Simulation summary

* InGaScAlO6 (No. 8): PBE mixing enthalpy with respect to Cm InGaAl2O6 and Cm InGaSc2O6 -47.83 meV atom⁻¹